| Formula | Symmetry | Case | Functional | Remark | Result |
|---|---|---|---|---|---|
| MgCdSnS₃ | P3m1, trigonal | - | PBEsol | without LO-TO splitting | top zone-centre optical mode 289 cm^-1 |
| RbNa₂H₃ | Immm, orthorhombic | - | MACE-MPA-0 (machine-learned potential) | - | mean atomic volume 18.5 Å³/atom |
| WRu₂Si | P4/mmm, tetragonal | - | r2SCAN+rVV10 | - | N(E) within ~0.2 eV of EF 0.515 states/eV per atom; average Fermi velocity 5.640 10⁵ m/s |
| Na₃SeO₄H | P4̄3m, cubic | - | r2SCAN+D4 | - | me* 0.96 m_0 |
| Cu2ZnIn2Se3S2 | Cm | - | PBEsol | - | bulk modulus B0 68 GPa |
| CaZnGa | P6₃/mmc, hexagonal | at 0.5 GPa | SG4 | - | N(E) within ~0.2 eV of EF 0.396 states/eV per atom |
| HfSn₂GeO₈ | Immm, orthorhombic | - | DSH | - | calculated electronic band gap 4.55 eV |
| antiperovskite Sc₃SnC | - | - | M06-SX | - | calculated electronic band gap 0.00 eV |
| Pb2MgS2Se | P-3m1 | on the lattice of Pb2CdS2Se | DSH+SOC | - | calculated electronic band gap 0.77 eV |
| SnSi3 | P-4m2 | at 0.5 GPa | PET-MAD-S 1.6 (machine-learned potential) | - | mean atomic volume 23.3 Å³/atom |
| ScZrW₄ | F4̄3m, cubic | -0.75% biaxial strain in the (111) plane | HSE06 | without LO-TO splitting | top zone-centre optical mode 257 cm^-1 |
| Ga₂BAs₃ | I4̄m2, tetragonal | -1.5% biaxial strain in the (001) plane | r2SCAN | - | E_strain 4.599 meV per atom; direction-averaged in-plane stress σip (positive for tension) -2.575 GPa |